DFT (PBE) run on hexagonal TlTaSe3 in P63mc finished: cell volume per atom = 28.3 Å3/atom
r²SCAN+U run on monoclinic MnFeF5 in C2 finished: largest local moment = 4.15 μ_B, saturation magnetization = 0.00 T, magnetic energy difference ΔE = E_other − EFM (lowest-energy other order) = -102 meV per magnetic atom
DFT (PBE) run on monoclinic Ca2CoSnO6 in P21/c finished: largest local moment = 0.74 μ_B, saturation magnetization = 0.00 T, magnetic energy difference ΔE = E_other − EFM (lowest-energy other order) = -1 meV per magnetic atom
DFT (r2SCAN) run on tetragonal NaAl2PS6 in I4/mcm finished: formation enthalpy = -0.98 eV per atom
DFT (r2SCAN) run on monoclinic Pb2OF4 in C2/c finished: formation enthalpy = -2.05 eV per atom
DFT (r2SCAN) run on monoclinic KAsTe2 in C2/c finished: cell volume per atom = 39.3 Å3/atom
DFT (r2SCAN) run on tetragonal ordered Li4Sn0.5Si0.5 in I41/a finished: cell volume per atom = 16.8 Å3/atom
DFT (r2SCAN) run on orthorhombic BaSrHf2O6 in Imm2 finished: cell volume per atom = 14.2 Å3/atom
DFT (r2SCAN) run on KLi2SrH6 in Fm-3m finished: formation enthalpy = -0.26 eV per atom
r²SCAN+rVV10 run on PtTe2I in P2/m finished: cell volume per atom = 30.1 Å3/atom
DFT (r2SCAN) run on hexagonal Fe3GaAs in P-6m2 finished: net magnetic moment μ = 1.44 Bohr magnetons per atom
DFT (r2SCAN) run on monoclinic LiAgF4 in C2/m finished: cell volume per atom = 12.2 Å3/atom
r²SCAN+rVV10 run on PbBrCl in Imma finished: cell volume per atom = 30.5 Å3/atom
hybrid DFT (HSE06) run on Zn3(SO4)2(TeO3) in P1 finished: calculated Eg^dir = 5.82 eV
r²SCAN+U run on Cu2FeCrO4 in R-3m finished: cell volume per atom = 11.2 Å3/atom
DFT (r2SCAN) run on TiCrNi3Si in R3m finished: mass density = 6.96 g/cc, E_compound − E_competing phases = 50 meV/atom, E_coh per atom = 4.97 eV per atom, Fermi-level density of states = 0.51 per eV per atom